Computed values

interstitial H in amorphous InGaZnO4 of low density (5.24 g/cm³), mean over sites; HSE06 (relaxed in HSE06) (remark: a learned potential made the glass; not checked against measurements); minimum activation energy for a single proton jump to another O, charge state +1: 0.73 eV